DFT results

HfO2 in Pca21, Mg on Hf's site next to Sr on Hf's site / HSE (remark: the host may rearrange around Mg_Hf–Sr_Hf(0); the host may rearrange around Mg_Hf(+1); the host may rearrange around Sr_Hf(+2)) / pairing energy (Fermi level at the host's own trapped hole's level, isolated defects minus complex): 0.73 eV
4H-silicon carbide, scandium on the silicon site complexed with a silicon monovacancy / HSE (remark: Sc_Si–v_Si(-2) can rearrange into a lower defect; Sc_Si–v_Si can rearrange into a lower defect; v_Si can rearrange into a lower defect) / pairing energy (Sc_Si⁻ + V_Si⁻ -> (Sc_Si-V_Si)²⁻, isolated defects minus complex): -0.45 eV